1. Na6ZnS4 (P63mc): r2SCAN (remark: signs depend on the cell's orientation) ionic contribution to the electro-optic coefficient r$_{33}$ -1.53 pm/V, ionic contribution to the electro-optic coefficient r$_{13}$ 0.56 pm/V, ionic contribution to the electro-optic coefficient r$_{51}$ 0.24 pm/V
2. orthorhombic CaO$_2$ (Pna2$_1$, no. 33): r2SCAN (remark: signs depend on the cell's orientation) ionic contribution to the electro-optic coefficient r$_{33}$ -0.66 pm/V, ionic contribution to the electro-optic coefficient r$_{23}$ -0.67 pm/V, ionic contribution to the electro-optic coefficient r$_{13}$ -0.47 pm/V, ionic contribution to the electro-optic coefficient r$_{42}$ 0.08 pm/V, ionic contribution to the electro-optic coefficient r$_{51}$ 0.23 pm/V
3. monoclinic AsGa$_3$S$_3$ (Cm, no. 8): r2SCAN (remark: signs depend on the cell's orientation) ionic contribution to the electro-optic coefficient r$_{11}$ 0.28 pm/V, ionic contribution to the electro-optic coefficient r$_{42}$ 0.40 pm/V, ionic contribution to the electro-optic coefficient r$_{33}$ -0.30 pm/V, ionic contribution to the electro-optic coefficient r$_{51}$ -0.04 pm/V, ionic contribution to the electro-optic coefficient r$_{31}$ -0.09 pm/V, ionic contribution to the electro-optic coefficient r$_{23}$ -0.15 pm/V
4. tetragonal ordered Cd$_{0.75}$Zn$_{0.25}$Te (I-42m, no. 121): r²SCAN and r²SCAN+rVV10 (remark: signs depend on the cell's orientation) ionic contribution to the electro-optic coefficient r$_{41}$ 0.59 pm/V, ionic contribution to the electro-optic coefficient r$_{63}$ 0.58 pm/V
5. YBi2ScO6 (R3): r2SCAN (remark: signs depend on the cell's orientation) ionic contribution to the electro-optic coefficient r$_{33}$ -11.7 pm/V, ionic contribution to the electro-optic coefficient r$_{13}$ -9.95 pm/V, ionic contribution to the electro-optic coefficient r$_{51}$ -9.13 pm/V, ionic contribution to the electro-optic coefficient r$_{22}$ -4.52 pm/V, ionic contribution to the electro-optic coefficient r$_{41}$ -1.10 pm/V, ionic contribution to the electro-optic coefficient r$_{11}$ -0.82 pm/V
6. monoclinic O$_4$PTlZn (P2$_1$, no. 4): r2SCAN (remark: signs depend on the cell's orientation) ionic contribution to the electro-optic coefficient r$_{22}$ -0.94 pm/V, ionic contribution to the electro-optic coefficient r$_{43}$ 0.84 pm/V, ionic contribution to the electro-optic coefficient r$_{32}$ 0.69 pm/V, ionic contribution to the electro-optic coefficient r$_{41}$ 0.71 pm/V, ionic contribution to the electro-optic coefficient r$_{12}$ 0.30 pm/V, ionic contribution to the electro-optic coefficient r$_{52}$ -0.36 pm/V
7. InSbSe (Pm): r²SCAN and r²SCAN+rVV10 (remark: signs depend on the cell's orientation) ionic contribution to the electro-optic coefficient r$_{33}$ -3.65 pm/V, ionic contribution to the electro-optic coefficient r$_{11}$ 0.34 pm/V, ionic contribution to the electro-optic coefficient r$_{62}$ -0.08 pm/V, ionic contribution to the electro-optic coefficient r$_{53}$ -0.29 pm/V, ionic contribution to the electro-optic coefficient r$_{21}$ 0.04 pm/V, ionic contribution to the electro-optic coefficient r$_{13}$ -1.42 pm/V
8. defect chalcopyrite Ga$_2$HgS$_4$ (I-4, no. 82): r2SCAN (remark: signs depend on the cell's orientation) ionic contribution to the electro-optic coefficient r$_{41}$ -2.27 pm/V, ionic contribution to the electro-optic coefficient r$_{63}$ -2.14 pm/V, ionic contribution to the electro-optic coefficient r$_{51}$ 0.30 pm/V, ionic contribution to the electro-optic coefficient r$_{13}$ 0.21 pm/V
9. ZnIn2Se4 (P-42m): r²SCAN and r²SCAN+rVV10 (remark: signs depend on the cell's orientation) ionic contribution to the electro-optic coefficient r$_{41}$ -1.03 pm/V, ionic contribution to the electro-optic coefficient r$_{63}$ 0.24 pm/V
10. trigonal AsGeInS (P3m1, no. 156): r²SCAN and r²SCAN+rVV10 (remark: signs depend on the cell's orientation) ionic contribution to the electro-optic coefficient r$_{33}$ -2.02 pm/V, ionic contribution to the electro-optic coefficient r$_{51}$ 0.02 pm/V, ionic contribution to the electro-optic coefficient r$_{13}$ -0.39 pm/V, ionic contribution to the electro-optic coefficient r$_{22}$ 0.33 pm/V
11. orthorhombic GeO$_4$Sr$_2$ (Pna2$_1$, no. 33): r2SCAN (remark: signs depend on the cell's orientation) ionic contribution to the electro-optic coefficient r$_{33}$ 0.51 pm/V, ionic contribution to the electro-optic coefficient r$_{13}$ -0.37 pm/V, ionic contribution to the electro-optic coefficient r$_{42}$ -0.18 pm/V, ionic contribution to the electro-optic coefficient r$_{23}$ -0.14 pm/V, ionic contribution to the electro-optic coefficient r$_{51}$ 0.05 pm/V
12. monoclinic Ga$_2$S$_2$Se$_2$Zn (C2, no. 5): r2SCAN (remark: signs depend on the cell's orientation) ionic contribution to the electro-optic coefficient r$_{43}$ 0.46 pm/V, ionic contribution to the electro-optic coefficient r$_{12}$ -0.31 pm/V, ionic contribution to the electro-optic coefficient r$_{32}$ 0.24 pm/V, ionic contribution to the electro-optic coefficient r$_{61}$ -0.17 pm/V, ionic contribution to the electro-optic coefficient r$_{41}$ -0.10 pm/V, ionic contribution to the electro-optic coefficient r$_{63}$ -0.07 pm/V
13. orthorhombic NNa$_5$O$_4$W (Cmc2$_1$, no. 36): r2SCAN (remark: signs depend on the cell's orientation) ionic contribution to the electro-optic coefficient r$_{33}$ -0.87 pm/V, ionic contribution to the electro-optic coefficient r$_{23}$ 0.43 pm/V, ionic contribution to the electro-optic coefficient r$_{42}$ -0.11 pm/V, ionic contribution to the electro-optic coefficient r$_{51}$ -0.60 pm/V, ionic contribution to the electro-optic coefficient r$_{13}$ -0.04 pm/V
14. AlSb: r²SCAN and r²SCAN+rVV10 (remark: signs depend on the cell's orientation) ionic contribution to the electro-optic coefficient r$_{41}$ 0.60 pm/V
15. SiSe (Cmc21): r²SCAN and r²SCAN+rVV10 (remark: signs depend on the cell's orientation) ionic contribution to the electro-optic coefficient r$_{33}$ 25.8 pm/V, ionic contribution to the electro-optic coefficient r$_{23}$ 4.18 pm/V, ionic contribution to the electro-optic coefficient r$_{51}$ -0.17 pm/V, ionic contribution to the electro-optic coefficient r$_{13}$ -0.38 pm/V, ionic contribution to the electro-optic coefficient r$_{42}$ 0.24 pm/V
16. orthorhombic In$_3$PS$_3$ (Pmn2$_1$, no. 31): r²SCAN and r²SCAN+rVV10 (remark: signs depend on the cell's orientation) ionic contribution to the electro-optic coefficient r$_{51}$ -4.87 pm/V, ionic contribution to the electro-optic coefficient r$_{13}$ -0.04 pm/V, ionic contribution to the electro-optic coefficient r$_{23}$ 0.15 pm/V, ionic contribution to the electro-optic coefficient r$_{42}$ -0.06 pm/V, ionic contribution to the electro-optic coefficient r$_{33}$ 0.36 pm/V
17. orthorhombic InN$_7$P$_4$ (Pmn2$_1$, no. 31): r2SCAN (remark: signs depend on the cell's orientation) ionic contribution to the electro-optic coefficient r$_{33}$ -1.79 pm/V, ionic contribution to the electro-optic coefficient r$_{51}$ 0.53 pm/V, ionic contribution to the electro-optic coefficient r$_{13}$ -0.44 pm/V, ionic contribution to the electro-optic coefficient r$_{23}$ -0.67 pm/V, ionic contribution to the electro-optic coefficient r$_{42}$ -0.10 pm/V
18. triclinic Ag$_2$BaS$_3$SnTe (P1, no. 1): r²SCAN and r²SCAN+rVV10 (remark: signs depend on the cell's orientation) ionic contribution to the electro-optic coefficient r$_{53}$ -12.0 pm/V, ionic contribution to the electro-optic coefficient r$_{43}$ -9.48 pm/V, ionic contribution to the electro-optic coefficient r$_{13}$ 8.16 pm/V, ionic contribution to the electro-optic coefficient r$_{23}$ -4.45 pm/V, ionic contribution to the electro-optic coefficient r$_{33}$ 3.98 pm/V, ionic contribution to the electro-optic coefficient r$_{62}$ -2.78 pm/V
19. Ti2Pt2InSb (I-42d): r2SCAN (remark: signs depend on the cell's orientation) ionic contribution to the electro-optic coefficient r$_{41}$ 0.77 pm/V, ionic contribution to the electro-optic coefficient r$_{63}$ 0.76 pm/V
20. lisiguangite (BiCuPtS$_3$): r2SCAN (remark: signs depend on the cell's orientation) ionic contribution to the electro-optic coefficient r$_{63}$ 2.17 pm/V, ionic contribution to the electro-optic coefficient r$_{52}$ 1.00 pm/V, ionic contribution to the electro-optic coefficient r$_{41}$ 0.29 pm/V
21. swedenborgite (Be$_4$NaO$_7$Sb): r2SCAN (remark: signs depend on the cell's orientation) ionic contribution to the electro-optic coefficient r$_{33}$ 1.28 pm/V, ionic contribution to the electro-optic coefficient r$_{13}$ -0.55 pm/V, ionic contribution to the electro-optic coefficient r$_{51}$ -0.54 pm/V
22. tetragonal Ni$_4$Sb$_4$TiZr$_2$ (I-42m, no. 121): r2SCAN (remark: signs depend on the cell's orientation) ionic contribution to the electro-optic coefficient r$_{41}$ -0.44 pm/V, ionic contribution to the electro-optic coefficient r$_{63}$ -0.46 pm/V
23. trigonal Mo$_2$S$_2$Se$_4$W (P3m1, no. 156): r²SCAN and r²SCAN+rVV10 (remark: signs depend on the cell's orientation) ionic contribution to the electro-optic coefficient r$_{33}$ 0.00 pm/V, ionic contribution to the electro-optic coefficient r$_{22}$ 0.01 pm/V, ionic contribution to the electro-optic coefficient r$_{51}$ 0.04 pm/V, ionic contribution to the electro-optic coefficient r$_{13}$ 0.00 pm/V
24. monoclinic H$_9$NO$_{13}$Y$_4$ (P2$_1$, no. 4): r2SCAN (remark: signs depend on the cell's orientation) ionic contribution to the electro-optic coefficient r$_{52}$ 0.54 pm/V, ionic contribution to the electro-optic coefficient r$_{63}$ 0.28 pm/V, ionic contribution to the electro-optic coefficient r$_{43}$ -0.47 pm/V, ionic contribution to the electro-optic coefficient r$_{61}$ 0.32 pm/V, ionic contribution to the electro-optic coefficient r$_{41}$ 0.16 pm/V, ionic contribution to the electro-optic coefficient r$_{12}$ 0.26 pm/V
25. orthorhombic KP (P2$_1$2$_1$2$_1$, no. 19): r²SCAN and r²SCAN+rVV10 (remark: signs depend on the cell's orientation) ionic contribution to the electro-optic coefficient r$_{41}$ 0.37 pm/V, ionic contribution to the electro-optic coefficient r$_{63}$ 0.30 pm/V, ionic contribution to the electro-optic coefficient r$_{52}$ 0.06 pm/V
26. tetragonal AsCa$_4$OSb (I4mm, no. 107): r2SCAN (remark: signs depend on the cell's orientation) ionic contribution to the electro-optic coefficient r$_{13}$ 1.36 pm/V, ionic contribution to the electro-optic coefficient r$_{51}$ 0.12 pm/V, ionic contribution to the electro-optic coefficient r$_{33}$ 0.08 pm/V
27. Ag2CdSiTe2Se2 (C2): r²SCAN and r²SCAN+rVV10 (remark: signs depend on the cell's orientation) ionic contribution to the electro-optic coefficient r$_{43}$ 0.76 pm/V, ionic contribution to the electro-optic coefficient r$_{32}$ 0.69 pm/V, ionic contribution to the electro-optic coefficient r$_{22}$ 0.39 pm/V, ionic contribution to the electro-optic coefficient r$_{41}$ 0.52 pm/V, ionic contribution to the electro-optic coefficient r$_{52}$ 0.53 pm/V, ionic contribution to the electro-optic coefficient r$_{63}$ 0.04 pm/V
28. SiTe2 (I-42d): r²SCAN and r²SCAN+rVV10 (remark: signs depend on the cell's orientation) ionic contribution to the electro-optic coefficient r$_{41}$ -1.58 pm/V, ionic contribution to the electro-optic coefficient r$_{63}$ -0.60 pm/V
29. Al5P3Se3 (Pmm2): r2SCAN (remark: signs depend on the cell's orientation) ionic contribution to the electro-optic coefficient r$_{51}$ -0.13 pm/V, ionic contribution to the electro-optic coefficient r$_{23}$ 0.41 pm/V, ionic contribution to the electro-optic coefficient r$_{42}$ 0.42 pm/V, ionic contribution to the electro-optic coefficient r$_{13}$ -0.39 pm/V, ionic contribution to the electro-optic coefficient r$_{33}$ 0.03 pm/V
30. tetragonal AlPt$_2$SbZr$_2$ (I-42d, no. 122): r2SCAN (remark: signs depend on the cell's orientation) ionic contribution to the electro-optic coefficient r$_{41}$ 0.42 pm/V, ionic contribution to the electro-optic coefficient r$_{63}$ 0.50 pm/V
31. stillwellite-type BBaO$_5$P: r2SCAN (remark: signs depend on the cell's orientation) ionic contribution to the electro-optic coefficient r$_{11}$ 0.32 pm/V, ionic contribution to the electro-optic coefficient r$_{41}$ -0.28 pm/V
32. monoclinic Ag$_2$GeHgS$_4$ (Pc, no. 7): r2SCAN (remark: signs depend on the cell's orientation) ionic contribution to the electro-optic coefficient r$_{11}$ 3.67 pm/V, ionic contribution to the electro-optic coefficient r$_{21}$ -3.86 pm/V, ionic contribution to the electro-optic coefficient r$_{23}$ 1.94 pm/V, ionic contribution to the electro-optic coefficient r$_{13}$ -1.49 pm/V, ionic contribution to the electro-optic coefficient r$_{62}$ -2.21 pm/V, ionic contribution to the electro-optic coefficient r$_{42}$ 0.38 pm/V